At the r²SCAN+rVV10 level, the reaction Si-O + HF → Si-F + H-O of one molecule with one Si-O bond in organosilicate glass (SiCOH) with two methyl groups to three Si (modelled as Si27C18O45H54) (at one 1.61 Å bond picked as typical, with the attacked Si bonded to 4 O, and the leaving O to 2 Si at an angle of 145° to the bond, with the molecule beside it, before it reacts) (remark: the glass is a bond-switching model) shows a distance of the departing oxygen atom from the attacked silicon atom of 1.61 Å, a Si(attacked)–F(molecule) distance of 4.01 Å, a d(F_molecule–H_transferred) of 0.95 Å and a distance d(O–H) between the leaving and transferred atoms of 4.28 Å. At the r²SCAN+rVV10 level, the reaction Si-O + HCl → Si-Cl + H-O of one molecule with one Si-O bond in PSG with a 1:8 P:Si atomic ratio (modeled as Si₃₂P₄O₇₄) (at one 1.63 Å bond picked as typical, with the attacked Si bonded to 4 O, and the leaving O to 2 Si at an angle of 156° to the bond, at the transition state) (remark: the glass is a bond-switching model; the highest of 3 saddles; a higher saddle may lie on the way) shows a distance of the departing oxygen atom from the attacked silicon atom of 2.49 Å, a Si(attacked)–Cl(molecule) distance of 2.17 Å, a d(Cl_molecule–H_transferred) of 2.72 Å and a distance d(O–H) between the leaving and transferred atoms of 0.98 Å. According to r²SCAN+rVV10, the reaction Si-O + H2O → Si-OH + H-O of one molecule with one Si-O bond in vitreous SiO₂ (at one 1.65 Å bond picked for a low product, with the attacked Si bonded to 4 O, and the leaving O to 2 Si at an angle of 157° to the bond, with the molecule beside it, before it reacts) (remark: a learned potential made the glass) has a distance of the departing oxygen atom from the attacked silicon atom of 1.72 Å, a Si(attacked)–O(molecule) distance of 1.93 Å, a d(O_molecule–H_transferred) of 0.98 Å and a distance d(O–H) between the leaving and transferred atoms of 2.34 Å. At the r²SCAN+rVV10 level, the reaction Si-OH + HF → Si-F + H2O of one molecule with one Si-OH bond in OH-containing amorphous SiO₂ (OH/Si molar ratio 1/6, cell composition Si₃₆O₇₅H₆) (at one 1.6 Å bond picked for a low product, with the attacked Si bonded to 4 O, and the leaving O to 1 H and 1 Si at an angle of 118° to the bond, with the molecule beside it, before it reacts) (remark: the glass is a bond-switching model) shows a distance of the departing oxygen atom from the attacked silicon atom of 1.61 Å, a Si(attacked)–F(molecule) distance of 3.47 Å, a d(F_molecule–H_transferred) of 0.95 Å and a distance d(O–H) between the leaving and transferred atoms of 3.82 Å. At the r²SCAN+rVV10 level, the reaction Si-O + HF → Si-F + H-O of one molecule with one Si-O bond in fluorosilicate glass (SiOF) with 7% F (modelled as Si36F8O68) (at one 1.62 Å bond picked as typical, with the attacked Si bonded to 4 O, and the leaving O to 2 Si at an angle of 142° to the bond, in the product) (remark: the glass is a bond-switching model) shows a distance of the departing oxygen atom from the attacked silicon atom of 2.99 Å, a Si(attacked)–F(molecule) distance of 1.60 Å, a d(F_molecule–H_transferred) of 1.98 Å and a distance d(O–H) between the leaving and transferred atoms of 0.97 Å.